Calculated properties

We ran HSE06 on Ag₂CdSiS₃Se (010) [Cm, #8] (3.9-Å-thick slab) and found that its electron affinity χ is 3.27 eV.